First-principles data

amorphous As₅₀Sb₁₇Te₃₃ was studied in r2SCAN+rVV10 (remark: a learned potential made the glass), where its specific mass equals 5.51 g/cm³.